Computed values

r2SCAN gives a (100)-oriented surface of Ti3SnC (P4/mbm) (8.9 Å thick film) a nearest-neighbor distance averaged over all atoms of 2.202 Å, a film thickness (nucleus to nucleus) of 8.238 Å and a shortest nearest-neighbor distance of 1.906 Å.
r2SCAN predicts that Pd substituting for Sn in pyrite-type SnO2 (Pa-3) (1 in 8) (remark: doubtful) has a substitutional energy of 4.33 eV.
r2SCAN gives a neutral vanadium-site vacancy (v_V) (site 2 of 3) in V6WMo (P4/mmm) (32-atom cell, chemical potentials of the pure elements) a defect formation energy of 3.06 eV.
optB88-vdW gives a sheet of HfTa2Se6 (C2/m) (2 layers) a vacuum work function of 5.11 eV.
PBEsol gives a neutral Na vacancy in Na2BaSiSe4 (I-42m) (32-atom cell, from the pure elements) a defect formation energy of 2.61 eV.
DD-PBE0 predicts that ScZn2BiO6 (R3) (remark: doubtful) has a calculated largest gap near E_F of 3.160 eV.
PBEsol predicts that a (0001)-oriented surface of Pt2AuAg3 (P-3m1) (7.1 Å thick film) has a N(E) within ~0.2 eV of E_F of 0.404 states/eV per atom.
PBEsol+D3(BJ) predicts that the (010) surface of CsK2Br3 (Immm) (13.7 Å film) (remark: doubtful: it includes the strain energy of another functional's geometry) has a specific surface energy of 0.19 J/m^2.
r2SCAN predicts that a neutral chlorine-site vacancy (V_Cl) in Cs2NbClI5 (I4mm) (simulation box of 36 atoms) has a N(E) within ~0.4 eV of E_F of 0.823 states/eV per atom.
r2SCAN+D3(BJ) gives indium incorporated on the tin sublattice (In_Sn) (site 3 of 3) in NbSn3S7Se (P3m1) (1/9 substitution) a N(E) within ~0.4 eV of E_F of 0.337 states/eV per atom.
HISS predicts that Zr6C2N (P42/mnm) has a N(E) within ~0.4 eV of E_F of 0.411 states/eV per atom.
SevenNet-0 (machine-learned potential) gives Sr2MgZn (R3m) a formation energy per atom of -0.15 eV/atom.
r2SCAN gives selenium incorporated on the oxygen sublattice (Se_O) (site 1 of 8) in HfNb2TiO8 (Pm) (1/16 substitution) a ⟨d⟩ from the doped site to its 3 NNs of 2.655 Å and a volumetric strain based on volume per atom of -1.151 %.
optPBE-vdW gives Ir3Si (I4/mcm) a N(E) within ~0.4 eV of E_F of 0.649 states/eV per atom.
r2SCAN+SOC predicts that a neutral carbon-site vacancy (V_C) in Ti3Nb2CN4 (I4mm) (simulation box of 50 atoms) has a N(E) within ~0.4 eV of E_F of 0.412 states/eV per atom.
optPBE-vdW predicts that V6Pd3NiAg2 (C2/m) has a formation energy per atom of 0.04 eV/atom.